Q: What does r2SCAN+rVV10 give for PbMgSr2Te4 (space group P2/m)?
A: The calculated electronic band gap is 2.15 eV.

Q: What does PET-OMat-S (machine-learned potential) give for wurtzite-derived MoZn3N4 (under biaxial strain of -2% in the (001) plane)?
A: The ΔE vs. the undeformed cell is 8.265 meV per atom and the half-trace of the in-plane stress tensor (compression negative) is -5.354 GPa.

Task: estimate the DFT-PBEsol result for ZnPd2Ca2 (space group Immm).
Answer: compression modulus 71 GPa

Q: What does DFT-HSE06 give for ZnGePSb (space group Cc)?
A: The formation enthalpy is -0.14 eV atom⁻¹.

Q: What does DFT-PBEsol give for Pb4Mn (space group Im-3m) (remark: without LO-TO splitting)?
A: The highest phonon wavenumber at q = 0 (without LO–TO splitting) is 177 cm-1.

Q: What does r2SCAN+D3(BJ) give for WVS3Se (space group P3m1) (+1.5% biaxial strain in the (0001) plane)?
A: The minimum optical phonon frequency ω_min at the Γ point (imaginary modes negative) is 30.20 cm-1.

Task: estimate the LAK result for NiSrP (space group P-6m2).
Answer: mean density of states in a window of roughly ±0.2 eV centred on EF 0.614 states/eV per atom and mean Fermi velocity ⟨vF⟩ 4.340 10⁵ m/s

Q: What does HSEsol give for Cu2SiSe3 (space group Imm2) (pressure: 2 GPa) (remark: doubtful)?
A: The calculated electronic band gap is 0.62 eV.